Computed values

Crystal  Space group  Case  Method  Remark  Electronic DOS in a window of about ±0.4 eV centered on the Fermi energy [states/eV per atom]
V2Mo2Ge3Si5  Amm2  Fe dopant on a vanadium site (next to 3 Ge and 7 Si), 1 of 6 replaced  rev-vdW-DF2  -  0.351
β-NiAl  -  -  MS-PBEl  -  0.421
Y2BiO2  Fmmm  -  MS0  doubtful  0.132
CaAg2Sn  Pmmn  -  PBEsol  -  0.245
Sc6RuP2  P31m  -  optB88-vdW  -  1.067
BaGa3Al4  P4/mmm  neutral vacant Ga site (5-fold site), 32-site supercell  HSE06  -  0.238
Ba2IrPt3Ge4  P-4m2  -  HSE06  -  0.443
NbSi2  P3112  Ti substituting for Nb, 1 in 9  r2SCAN+SOC  -  0.297